- B replacing Si at the Σ11 (113)[1-10] STGB in fluorite-structure CoSi2, one solute per 0.94 nm² of boundary area: PBEsol (remark: not checked against measurements) segregation energy from a substitutional site in bulk CoSi2 (negative if bound) (most stable site) -1.24 eV